Relaxed structures from a DFT study of these cases:
- N on O's site with added H near the interface of amorphous Al2O3 on amorphous InGaZn4O7
- N on O's site near the interface of amorphous Al2O3 on amorphous InGaZn4O7

They can include metastable forms and reference structures, such as a clean host or a free molecule. Learned potentials proposed many of the starting structures, and made any amorphous part.

A periodic cell (Al52Ga11HIn11NO154Zn44, charge +5, net moment 1 μB), relaxed in r2SCAN:
274
Lattice="11 0 0 0 11 0 0 0 25.5228" pbc="T T T"
Zn 0.558 1.358 0
O 5.589 3.998 0.021
Zn 10.393 7.894 0
O 8.471 7.638 0.218
Al 10.685 4.632 0.308
Ga 6.664 0.479 0.43
In 7.355 5.697 0.393
Zn 5.116 8.57 0.358
Zn 2.224 7.059 0.488
O 7.003 9.704 0.614
O 3.283 8.883 0.754
Zn 8.636 2.419 1.234
O 3.059 5.579 1.405
O 6.058 7.092 1.479
O 3.971 1.865 1.585
O 10.396 1.653 1.679
O 7.748 4.084 1.859
In 5.659 3.178 2.007
O 6.797 1.378 2.079
O 10.807 4.551 2.13
In 7.749 8.393 2.118
O 1.23 7.571 2.225
Zn 4.516 6.332 2.461
Zn 10.634 10.947 2.498
Zn 1.475 5.643 2.623
Zn 2.76 9.022 2.648
Ga 2.953 0.956 2.837
O 9.494 9.448 2.85
O 1.545 10.674 2.868
Zn 0.357 2.764 3.04
O 4.83 4.559 3.327
O 8.827 6.836 3.312
Zn 10.706 7.955 3.264
Zn 5.931 0.231 3.369
O 4.089 10.577 3.404
In 9.009 4.665 3.484
O 2.117 2.377 3.703
O 3.946 7.738 3.695
O 6.976 9.58 3.711
O 4.897 1.841 4.541
O 2.001 5.411 4.522
O 10.289 0.243 4.623
Zn 5.456 8.552 4.623
Ga 8.672 10.191 4.55
O 10.323 3.374 4.659
O 7.472 4.076 4.738
In 3.398 3.654 4.77
Zn 5.964 5.287 4.776
Zn 1.035 10.372 4.821
O 0.88 8.378 4.864
Zn 2.607 7.299 5.038
Ga 8.286 7.136 5.139
O 6.5 7.008 5.296
Zn 4.15 0.171 5.362
O 7.772 0.622 5.463
In 6.514 2.517 5.683
O 9.726 6.144 5.748
Zn 9.647 1.7 5.775
In 0.406 4.813 5.789
O 8.899 8.774 5.793
O 2.356 0.089 6.082
O 4.927 4.242 6.122
O 5.269 9.79 6.109
O 1.876 3.477 6.583
In 10.741 7.937 6.563
H 8.441 3.739 6.764
O 3.284 7.853 6.803
Zn 6.802 10.733 6.928
Zn 1.59 1.565 6.995
O 8.451 2.808 7.052
O 5.878 1.5 7.396
O 0.708 6.183 7.446
Zn 2.517 9.586 7.399
O 10.738 1.442 7.523
Zn 4.95 5.317 7.677
Zn 5.074 8.597 7.697
O 0.652 9.265 7.784
N 7.888 5.174 8.091
Zn 2.45 6.769 8.15
Ga 2.173 3.809 8.432
Zn 4.34 1.104 8.499
O 6.74 4.463 8.544
Zn 9.963 2.838 8.622
O 6.59 9.702 8.559
Zn 10.952 10.821 8.595
Zn 6.962 2.445 8.726
O 5.41 6.912 8.706
O 2.663 2.051 8.789
O 3.324 5.125 8.768
O 3.806 10.218 8.785
O 8.904 4.775 8.866
Zn 10.59 5.779 8.987
O 0.518 3.956 9.364
O 9.417 10.31 9.687
In 7.96 8.837 9.793
O 2.515 7.676 9.886
O 5.725 1.465 10.025
O 8.565 2.269 10.016
Zn 6.424 5.757 10.096
O 1.117 0.068 10.2
O 10.562 7.086 10.342
Zn 4.397 7.29 10.302
Zn 5.567 10.44 10.311
In 2.753 9.75 10.642
O 7.621 7.091 10.676
Ga 8.569 0.574 10.826
In 2.127 1.782 10.904
Ga 1.189 7.302 11.114
O 6.566 4.06 11.341
O 4.667 8.957 11.265
O 7.275 10.352 11.313
Ga 5.345 2.551 11.431
O 3.664 3.242 11.369
Ga 8.355 3.606 11.358
Zn 0.444 4.426 11.372
Zn 10.761 10.078 11.398
O 3.53 0.42 11.733
O 9.586 4.88 11.735
Zn 9.157 6.958 11.825
O 4.968 6.185 11.93
O 1.232 8.917 11.973
O 9.801 0.58 12.139
Zn 3.468 4.97 12.106
O 1.667 5.802 12.108
O 0.763 2.716 12.162
O 9.478 8.783 12.558
O 8.396 2.598 12.929
Zn 6.481 5.455 12.955
Zn 4.817 7.979 12.998
O 5.631 1.675 13.114
Zn 7.842 9.662 13.095
Ga 10.218 2.066 13.191
Al 4.122 0.545 13.378
O 8.09 6.311 13.622
Zn 0.064 8.7 13.673
Zn 9.7 5.311 13.816
O 3.029 7.563 13.818
Zn 1.617 2.681 14.143
O 2.804 4.498 14.078
Al 1.946 6.155 14.057
O 0.164 6.77 14.139
O 6.444 8.408 14.068
Ga 7.075 2.406 14.201
O 3.218 1.662 14.288
Zn 4.367 3.208 14.262
O 4.283 9.995 14.282
O 0.261 1.238 14.382
O 10.506 3.718 14.352
O 6.199 4.108 14.354
O 7.237 10.773 14.57
O 1.299 9.668 14.812
Al 2.905 8.935 14.925
Al 7.631 7.39 15.011
Al 5.841 9.844 15.253
Al 0.4 0.018 15.56
O 7.836 1.943 15.794
O 9.17 7.817 15.829
O 1.698 5.983 15.867
O 9.732 10.428 15.908
Al 8.171 0.232 15.993
O 4.314 5.736 15.965
Al 0.068 6.803 15.994
Al 10.775 3.798 16.094
Al 2.919 4.533 16.145
Al 5.897 4.837 16.11
O 1.527 3.279 16.183
O 4.63 3.291 16.21
O 6.791 6.437 16.182
O 5.365 0.191 16.532
O 10.081 5.426 16.504
O 3.235 8.412 16.559
O 6.536 8.961 16.645
O 7.401 4.206 16.994
O 0.376 8.241 17.041
Al 9.772 9.012 16.986
O 0.893 0.578 17.064
Al 4.873 1.806 17.15
O 9.871 2.897 17.235
Al 3.598 6.552 17.431
Al 1.637 2.032 17.511
Al 7.975 2.576 17.561
Al 8.599 5.37 17.551
O 7.776 0.084 17.727
Al 6.479 7.502 17.773
Al 1.962 8.686 17.808
O 3.298 1.557 17.907
O 3.043 4.812 17.894
Al 6.134 10.293 17.967
O 6.202 2.364 18.222
O 5.113 6.526 18.388
O 7.847 6.646 18.523
O 2.484 7.249 18.612
O 9.488 9.471 18.663
O 2.254 10.076 18.807
O 1.115 2.996 18.886
O 5.946 8.841 19
O 8.806 1.952 19.117
Al 10.23 3.1 19.098
O 9.223 4.614 19.088
Al 3.354 0.382 19.232
O 5.118 0.17 19.293
Al 8.973 0.189 19.251
Al 2.526 4.239 19.454
Al 5.773 3.129 19.738
O 3.958 3.144 20.033
O 1.151 5.342 20.044
O 6.503 4.721 20.061
Al 8.223 5.659 20.137
Al 5.228 5.949 20.056
O 0.748 8.45 20.103
Al 10.023 8.546 20.054
O 10.697 0.28 20.239
Al 2.029 7.013 20.306
Al 1.215 10.18 20.379
O 9.353 7.042 20.462
Al 5.018 8.685 20.513
O 7.77 10.805 20.545
O 3.589 5.62 20.588
Al 6.121 0.368 20.84
O 2.466 0.48 20.769
O 10.55 3.049 20.941
O 3.302 8.386 20.952
O 5.873 7.214 21.122
O 5.876 2.079 21.154
Al 0.598 4.386 21.381
O 5.303 10.004 21.629
Al 10.756 1.441 21.655
O 9.572 9.214 21.665
Al 4.171 2.642 21.784
O 2.218 3.753 21.984
O 8.432 5.561 22.002
O 1.835 6.692 22.113
Al 9.059 7.303 22.189
Al 8.39 10.461 22.226
O 0.983 10.096 22.322
Al 3.304 5.379 22.44
O 9.259 1.093 22.519
Al 2.357 0.336 22.563
O 4.691 4.101 22.706
Al 2.976 8.104 22.729
O 3.947 1.175 22.786
O 10.854 4.827 22.947
O 6.845 0.313 22.976
O 1.059 1.631 22.961
Al 5.97 7.271 22.98
O 7.652 7.958 22.974
O 4.22 6.865 23.099
O 7.596 3.38 23.308
Al 9.034 4.551 23.264
O 10.447 7.523 23.338
Al 10.628 9.38 23.3
Al 5.069 10.576 23.348
Al 7.902 1.661 23.482
O 3.273 9.857 23.47
Al 1.651 3.318 23.726
Al 0.895 6.377 23.654
Al 6.055 4.209 23.785
O 8.955 9.924 23.926
O 2.293 5.122 24.024
O 6.507 5.879 24.011
O 5.78 8.864 24.088
O 1.976 7.867 24.251
Al 7.667 8.871 24.541
O 3.044 2.796 24.703
O 5.074 0.416 25.034
O 9.09 4.757 25.049
O 0.307 9.578 25.041
Al 2.15 9.579 24.994
O 0.428 3.229 25.091
O 7.994 1.492 25.219
Al 3.632 1.365 25.426
Zn 3.571 4.477 25.445
O 0.371 6.196 25.448
O 2.189 0.341 25.466

A periodic cell (Al52Ga11HIn11NO154Zn44, charge +4), relaxed in r2SCAN:
274
Lattice="11 0 0 0 11 0 0 0 25.5228" pbc="T T T"
Zn 0.559 1.344 0.107
O 5.568 3.964 0.107
Al 10.655 4.597 0.312
O 8.532 7.62 0.275
Zn 10.519 7.886 0.26
Ga 6.665 0.472 0.448
In 7.331 5.663 0.442
Zn 2.283 6.959 0.352
Zn 5.105 8.611 0.364
O 7.008 9.692 0.604
O 3.24 8.833 0.753
Zn 8.602 2.366 1.32
O 2.991 5.57 1.429
O 6.04 7.109 1.454
O 3.949 1.853 1.635
O 10.413 1.656 1.774
O 7.724 4.07 1.945
O 6.85 1.381 2.071
O 10.758 4.561 2.141
O 0.94 7.62 2.054
In 7.752 8.39 2.119
In 5.617 3.146 2.203
Zn 4.476 6.409 2.406
Zn 1.368 5.726 2.58
Zn 2.48 8.943 2.572
Zn 10.708 10.994 2.68
O 9.488 9.517 2.893
Ga 3.057 0.943 2.985
O 1.631 10.673 3.012
Zn 0.375 2.813 3.108
O 4.828 4.745 3.357
O 8.759 6.88 3.418
Zn 10.597 7.951 3.384
In 8.979 4.71 3.533
Zn 6.193 0.342 3.573
O 3.777 7.808 3.595
O 4.31 10.725 3.619
O 6.965 9.441 3.717
O 2.143 2.396 3.759
O 5.079 2.19 4.323
Zn 5.212 8.82 4.421
O 1.902 5.457 4.476
Ga 8.669 10.171 4.564
O 10.287 3.409 4.704
In 3.381 3.774 4.744
O 10.291 0.242 4.761
O 0.878 8.386 4.834
O 7.482 4.392 4.914
Zn 5.871 5.481 4.855
Zn 1.087 10.388 5.036
Zn 2.585 7.283 5.055
O 7.523 0.561 5.182
Ga 8.204 7.193 5.253
Zn 4.348 0.501 5.517
O 6.398 7.182 5.545
In 6.567 2.707 5.742
In 0.354 4.873 5.84
O 9.713 6.249 5.823
Zn 9.624 1.716 5.865
O 8.902 8.824 5.87
O 2.507 0.227 6.101
O 4.874 4.317 6.132
O 5.12 9.74 6.127
O 1.867 3.582 6.607
In 10.787 8.01 6.603
O 3.369 7.747 6.764
Zn 6.694 10.729 6.826
H 8.022 4.628 6.938
Zn 1.627 1.646 6.979
O 5.519 1.401 7.08
O 8.239 2.402 7.093
Zn 5.471 8.148 7.251
Zn 2.909 9.613 7.315
O 10.803 1.5 7.544
O 0.729 6.258 7.479
O 0.878 9.451 7.536
N 7.893 5.088 7.848
Zn 4.886 5.19 7.785
Zn 2.485 6.812 8.174
O 6.761 4.348 8.436
O 6.685 9.573 8.382
Zn 4.261 1.213 8.52
Zn 9.847 2.867 8.498
Ga 2.097 3.879 8.472
Zn 7.018 2.307 8.607
O 9.015 4.695 8.599
Zn 0.096 10.842 8.574
O 5.473 6.818 8.69
O 2.602 2.131 8.831
O 3.29 5.144 8.877
O 3.845 10.342 8.9
Zn 10.545 5.805 9
O 0.481 4.02 9.394
O 9.52 10.303 9.639
In 8.065 8.829 9.692
O 5.77 1.501 9.884
Zn 6.633 5.697 9.913
O 2.57 7.699 9.903
O 8.614 2.262 10.043
Zn 5.591 10.309 10.044
O 1.14 0.058 10.239
O 10.581 7.153 10.315
Zn 4.503 7.293 10.273
O 7.677 7.092 10.597
In 2.797 9.752 10.681
Ga 8.62 0.551 10.767
In 2.139 1.783 10.921
Ga 1.22 7.304 11.097
O 7.284 10.335 11.17
O 6.603 4.064 11.291
O 4.72 8.951 11.255
Ga 5.401 2.531 11.357
O 3.714 3.217 11.394
Ga 8.385 3.583 11.355
Zn 0.447 4.419 11.361
Zn 10.786 10.076 11.405
O 3.536 0.434 11.748
O 9.586 4.902 11.698
Zn 9.165 6.974 11.81
O 4.961 6.195 11.945
Zn 3.479 4.977 12.034
O 1.245 8.904 11.989
O 1.674 5.797 12.099
O 9.768 0.543 12.164
O 0.764 2.711 12.17
O 9.464 8.783 12.555
Zn 6.485 5.446 12.89
O 8.428 2.629 12.953
Zn 4.814 7.963 12.982
Zn 7.8 9.678 13.013
O 5.675 1.666 13.06
Ga 10.229 2.045 13.186
Al 4.159 0.552 13.369
O 8.09 6.296 13.598
Zn 0.056 8.684 13.664
Zn 9.701 5.294 13.786
O 3.03 7.557 13.823
Al 1.955 6.143 14.045
Zn 1.641 2.666 14.138
O 2.806 4.489 14.077
O 0.167 6.756 14.134
O 6.449 8.401 14.052
Ga 7.081 2.406 14.185
Zn 4.38 3.231 14.21
O 3.261 1.666 14.293
O 10.525 3.72 14.347
O 6.207 4.109 14.328
O 4.284 9.993 14.277
O 0.278 1.227 14.379
O 7.236 10.756 14.548
O 1.292 9.652 14.815
Al 2.905 8.931 14.921
Al 7.634 7.375 14.983
Al 5.843 9.825 15.237
Al 0.397 0.004 15.557
O 7.826 1.925 15.787
O 9.163 7.809 15.818
O 1.704 5.971 15.864
O 9.729 10.421 15.91
Al 8.159 0.212 15.98
O 4.319 5.729 15.967
Al 0.075 6.789 15.984
Al 10.786 3.796 16.086
Al 2.931 4.515 16.131
Al 5.902 4.829 16.084
O 1.535 3.265 16.178
O 4.636 3.284 16.186
O 6.795 6.429 16.168
O 5.368 0.181 16.522
O 10.088 5.42 16.511
O 3.229 8.404 16.559
O 6.509 8.945 16.643
O 7.403 4.194 16.977
O 0.369 8.226 17.038
Al 9.766 8.997 16.98
O 0.897 0.562 17.059
Al 4.872 1.798 17.126
O 9.874 2.891 17.221
Al 3.592 6.533 17.43
Al 1.643 2.016 17.499
Al 7.976 2.566 17.546
Al 8.6 5.356 17.544
O 7.77 0.053 17.719
Al 6.474 7.485 17.766
Al 1.955 8.667 17.805
O 3.303 1.538 17.901
O 3.047 4.789 17.889
Al 6.124 10.274 17.961
O 6.197 2.351 18.21
O 5.104 6.523 18.396
O 7.838 6.623 18.517
O 2.47 7.225 18.609
O 9.485 9.447 18.663
O 2.241 10.054 18.809
O 1.117 2.974 18.876
O 5.956 8.825 19.008
O 8.811 1.927 19.093
Al 10.232 3.079 19.087
O 9.213 4.588 19.083
Al 8.966 0.164 19.246
Al 3.345 0.361 19.23
O 5.109 0.148 19.294
Al 2.523 4.215 19.449
Al 5.761 3.11 19.727
O 3.948 3.12 20.041
O 1.146 5.309 20.046
O 6.491 4.702 20.05
Al 8.212 5.631 20.134
Al 5.223 5.936 20.063
O 0.737 8.42 20.115
Al 10.01 8.521 20.061
O 10.688 0.251 20.246
Al 2.022 6.981 20.307
Al 1.204 10.151 20.39
O 9.338 7.014 20.46
Al 5.026 8.665 20.522
O 7.767 10.802 20.548
O 3.588 5.595 20.595
O 2.458 0.447 20.771
Al 6.115 0.352 20.841
O 10.556 3.019 20.926
O 3.303 8.36 20.95
O 5.877 2.065 21.144
O 5.872 7.193 21.142
Al 0.592 4.356 21.39
O 5.305 9.986 21.635
Al 10.754 1.419 21.659
O 9.541 9.187 21.663
Al 4.184 2.62 21.792
O 2.21 3.741 22.007
O 8.414 5.525 21.997
O 1.832 6.65 22.113
Al 9.048 7.272 22.191
Al 8.395 10.46 22.232
O 0.969 10.065 22.338
O 9.254 1.091 22.524
Al 3.294 5.349 22.459
Al 2.352 0.315 22.566
O 4.684 4.071 22.738
Al 2.968 8.082 22.721
O 3.951 1.149 22.775
O 6.841 0.306 22.987
O 1.064 1.613 22.95
O 10.829 4.787 22.951
Al 5.963 7.24 23.013
O 7.655 7.889 23.028
O 4.208 6.845 23.112
O 7.563 3.356 23.34
Al 8.996 4.534 23.283
O 10.441 7.485 23.306
Al 10.617 9.32 23.334
Al 5.072 10.562 23.358
Al 7.906 1.643 23.512
O 3.268 9.84 23.476
Al 0.847 6.347 23.637
Al 1.646 3.281 23.746
Al 6.023 4.169 23.857
O 8.95 9.905 23.922
O 2.296 5.098 24.052
O 6.479 5.842 24.057
O 5.778 8.85 24.09
O 1.948 7.857 24.22
Al 7.7 8.833 24.569
O 3.034 2.75 24.729
Al 2.131 9.562 24.986
O 5.061 0.394 25.061
O 0.415 3.191 25.113
O 9.056 4.726 25.07
O 0.3 9.546 25.059
O 8.024 1.467 25.243
O 0.363 6.138 25.418
O 2.174 0.31 25.499
Al 3.618 1.334 25.493
Zn 3.565 4.412 25.506

A periodic cell (Al52Ga11HIn11NO154Zn44, charge +6), relaxed in HSE06:
274
Lattice="11 0 0 0 11 0 0 0 25.5228" pbc="T T T"
O 5.602 4.01 0.003
O 8.462 7.631 0.207
Al 10.686 4.634 0.294
Zn 5.118 8.559 0.34
Ga 6.669 0.47 0.387
In 7.351 5.69 0.377
Zn 2.218 7.056 0.479
O 7.003 9.699 0.607
O 3.282 8.874 0.732
Zn 8.645 2.422 1.193
O 3.077 5.577 1.394
O 3.965 1.852 1.545
O 6.076 7.082 1.474
O 10.396 1.639 1.649
O 7.742 4.07 1.873
O 6.768 1.369 2.043
In 5.641 3.164 1.95
O 10.8 4.549 2.115
In 7.76 8.38 2.097
O 1.246 7.555 2.232
Zn 4.531 6.318 2.458
Zn 10.635 10.932 2.46
Zn 1.484 5.627 2.6
Zn 2.764 9.009 2.621
Ga 2.941 0.961 2.796
O 9.495 9.429 2.836
O 1.547 10.671 2.853
Zn 0.348 2.764 3.007
Zn 5.914 0.168 3.265
O 4.877 4.532 3.32
O 8.827 6.806 3.313
Zn 10.721 7.956 3.251
O 4.08 10.586 3.373
In 8.989 4.641 3.479
O 2.12 2.387 3.666
O 3.959 7.734 3.695
O 6.989 9.567 3.696
O 2.002 5.399 4.515
Ga 8.674 10.187 4.53
O 10.282 0.228 4.597
O 4.844 1.847 4.563
O 10.316 3.379 4.639
Zn 5.479 8.526 4.627
In 3.4 3.653 4.733
Zn 5.984 5.247 4.803
Zn 1.036 10.372 4.794
O 7.525 4.053 4.866
O 0.894 8.371 4.867
Zn 2.623 7.29 5.032
Ga 8.295 7.136 5.12
Zn 4.138 0.14 5.318
O 6.517 6.983 5.3
O 7.785 0.629 5.473
In 6.492 2.463 5.626
Zn 9.673 1.659 5.786
In 0.398 4.813 5.753
O 9.707 6.14 5.78
O 8.908 8.773 5.772
O 2.359 0.06 6.074
O 4.865 4.279 6.126
O 5.268 9.782 6.103
In 10.738 7.936 6.533
O 1.827 3.47 6.583
H 8.52 3.656 6.644
O 3.323 7.821 6.825
Zn 6.787 10.728 6.918
Zn 1.623 1.552 6.984
O 8.612 2.826 7.139
O 5.923 1.544 7.398
O 0.686 6.175 7.418
Zn 2.547 9.579 7.39
O 10.787 1.326 7.517
Zn 4.806 5.391 7.646
Zn 5.091 8.58 7.705
O 0.691 9.177 7.806
N 7.806 5.312 8.204
Zn 2.37 6.824 8.166
Ga 2.127 3.818 8.412
O 6.826 4.524 8.37
Zn 4.357 1.143 8.512
Zn 10.067 2.711 8.636
O 6.584 9.682 8.554
Zn 10.988 10.73 8.615
Zn 7.046 2.405 8.716
O 2.664 2.083 8.802
O 8.821 4.932 8.782
O 3.232 5.159 8.775
O 5.382 6.864 8.781
O 3.808 10.25 8.806
Zn 10.646 5.809 8.998
O 0.454 3.96 9.341
O 9.412 10.318 9.693
In 7.954 8.867 9.804
O 2.461 7.723 9.901
O 5.751 1.488 10.017
O 8.595 2.293 10.024
O 1.121 0.089 10.227
Zn 6.291 5.854 10.3
Zn 4.304 7.337 10.307
Zn 5.551 10.448 10.31
O 10.582 7.054 10.388
O 7.692 7.079 10.59
In 2.738 9.783 10.658
Ga 8.576 0.582 10.827
In 2.145 1.799 10.919
Ga 1.185 7.326 11.172
O 6.57 4.071 11.282
O 4.642 8.969 11.278
O 7.272 10.368 11.302
Ga 5.345 2.55 11.432
O 3.679 3.257 11.366
Ga 8.345 3.595 11.407
Zn 0.423 4.442 11.41
Zn 10.764 10.106 11.441
O 3.557 0.44 11.724
O 9.561 4.879 11.739
Zn 9.141 6.976 11.847
O 4.985 6.188 11.946
O 1.235 8.945 12.003
O 9.791 0.609 12.143
Zn 3.461 4.965 12.147
O 1.672 5.811 12.126
O 0.765 2.721 12.155
O 9.478 8.805 12.57
O 8.386 2.599 12.961
Zn 4.802 8.02 13.021
O 5.636 1.68 13.11
Zn 6.469 5.457 13.051
Zn 7.838 9.686 13.106
Ga 10.223 2.078 13.209
Al 4.131 0.549 13.378
O 8.086 6.336 13.639
Zn 0.052 8.704 13.712
O 3.026 7.572 13.839
Zn 9.691 5.328 13.869
O 2.808 4.504 14.088
Al 1.951 6.16 14.088
O 6.447 8.428 14.07
Ga 7.068 2.377 14.232
Zn 1.614 2.675 14.169
O 0.17 6.774 14.158
O 3.218 1.663 14.266
Zn 4.358 3.198 14.312
O 4.282 10.002 14.291
O 0.26 1.232 14.385
O 10.511 3.721 14.359
O 6.192 4.082 14.378
O 7.231 10.796 14.582
O 1.294 9.68 14.838
Al 2.895 8.944 14.949
Al 7.619 7.419 15.043
Al 5.842 9.856 15.268
Al 0.394 0.03 15.581
O 7.837 1.937 15.822
O 9.171 7.825 15.837
O 1.69 5.976 15.885
O 9.728 10.431 15.919
Al 8.163 0.226 16.021
O 4.304 5.721 15.977
Al 0.071 6.805 16.013
Al 10.783 3.804 16.104
Al 5.887 4.828 16.144
O 1.531 3.28 16.192
O 4.64 3.279 16.245
Al 2.91 4.534 16.172
O 6.767 6.435 16.174
O 5.372 0.187 16.548
O 10.072 5.429 16.492
O 3.229 8.409 16.572
O 6.556 8.954 16.638
O 7.401 4.209 17.002
Al 9.774 9.016 16.996
O 0.884 0.601 17.075
O 0.374 8.24 17.05
Al 4.886 1.797 17.192
O 9.87 2.924 17.245
Al 3.597 6.546 17.444
Al 1.644 2.038 17.531
Al 7.981 2.586 17.578
Al 8.609 5.355 17.564
O 7.775 0.067 17.746
Al 6.477 7.492 17.773
Al 1.958 8.68 17.825
O 3.3 1.548 17.92
O 3.041 4.811 17.91
Al 6.14 10.285 17.978
O 6.215 2.368 18.247
O 5.116 6.512 18.386
O 7.846 6.635 18.514
O 2.483 7.243 18.617
O 9.497 9.473 18.669
O 2.25 10.076 18.81
O 1.117 3.005 18.895
O 5.929 8.829 18.987
O 8.822 1.943 19.108
Al 10.236 3.099 19.105
O 9.223 4.611 19.101
Al 3.356 0.371 19.241
O 5.121 0.167 19.292
Al 8.979 0.184 19.26
Al 2.532 4.243 19.474
Al 5.774 3.131 19.759
O 3.962 3.143 20.041
O 6.503 4.723 20.071
O 1.153 5.341 20.051
Al 8.22 5.663 20.138
Al 5.228 5.946 20.058
O 0.751 8.449 20.1
Al 10.028 8.549 20.056
O 10.697 0.275 20.241
Al 2.03 7.009 20.309
Al 1.213 10.18 20.381
O 9.336 7.055 20.454
Al 5.015 8.68 20.508
O 7.771 10.802 20.547
O 3.591 5.615 20.586
Al 6.124 0.366 20.844
O 2.467 0.475 20.771
O 10.553 3.042 20.944
O 3.304 8.376 20.947
O 5.872 7.215 21.115
O 5.869 2.073 21.166
Al 0.598 4.38 21.38
O 5.299 10.001 21.619
Al 10.757 1.434 21.653
O 9.576 9.213 21.665
Al 4.161 2.637 21.789
O 2.22 3.748 21.978
O 8.445 5.564 21.997
O 1.841 6.687 22.107
Al 9.058 7.305 22.18
Al 8.391 10.455 22.224
O 0.979 10.103 22.317
Al 3.303 5.376 22.432
O 9.26 1.085 22.515
Al 2.351 0.332 22.562
O 4.688 4.096 22.706
Al 2.983 8.094 22.72
O 3.935 1.172 22.796
O 10.857 4.822 22.944
O 6.845 0.306 22.963
O 1.053 1.631 22.963
Al 5.973 7.27 22.967
O 7.652 7.959 22.962
O 4.226 6.857 23.092
O 7.603 3.384 23.293
Al 9.038 4.556 23.26
O 10.449 7.519 23.324
Al 10.629 9.378 23.287
Al 5.064 10.563 23.334
Al 7.896 1.664 23.453
O 3.273 9.845 23.453
Al 0.9 6.373 23.642
Al 1.647 3.326 23.716
Al 6.064 4.215 23.763
O 8.953 9.916 23.922
O 2.293 5.123 24.011
O 6.516 5.88 23.998
O 5.784 8.857 24.076
O 1.977 7.86 24.236
Al 7.662 8.864 24.527
O 3.034 2.799 24.695
O 5.073 0.403 25.014
O 0.308 9.57 25.022
Al 2.148 9.57 24.969
O 0.426 3.236 25.078
O 9.084 4.75 25.05
O 7.983 1.5 25.191
O 2.187 0.333 25.432
Al 3.627 1.354 25.378
Zn 3.573 4.48 25.421
O 0.371 6.195 25.435
Zn 0.553 1.356 25.462
Zn 10.378 7.883 25.469
